DFT results

At the r2SCAN level, irarsite (IrAsS) (space group P2<sub>1</sub>3) shows a frequency of the highest polar LO mode of 393 1/cm. At the r2SCAN level, FeGeS (space group P21/c) shows a frequency of the highest polar LO mode of 427 1/cm. At the r2SCAN and HSE06 level, tetragonal Cu<sub>2</sub>La<sub>2</sub>CaO<sub>6</sub> (space group I4/mmm) shows a frequency of the highest polar LO mode of 716 1/cm. According to r2SCAN+U and HSE06, MnMgO<sub>3</sub> ilmenite has a frequency of the highest polar LO mode of 746 1/cm. According to r2SCAN and HSE06, RbPd2F5 (space group Imma) has a frequency of the highest polar LO mode of 574 1/cm. According to r2SCAN and r2SCAN+rVV10, trigonal GaSiTe<sub>3</sub> (space group P-31m) has a frequency of the highest polar LO mode of 368 1/cm. According to r2SCAN+U and HSE06, perovskite CrTmO<sub>3</sub> has a frequency of the highest polar LO mode of 738 1/cm. At the r2SCAN level, beta-Sr<sub>2</sub>SiO<sub>4</sub> shows a frequency of the highest polar LO mode of 1025 1/cm.